Computed values

TiPtZn2 [Fm-3m]; r2SCAN meta-GGA; volume per atom 14.4 A^3/atom
Mn2O(BO3) [P21/c]; r2SCAN+U; volume per atom 10.3 A^3/atom
Ca2Ga7Ge [P-4m2]; r2SCAN meta-GGA; volume per atom 20.2 A^3/atom
Ho5Tl2Sb2 [Cmce]; r2SCAN meta-GGA; volume per atom 27.9 A^3/atom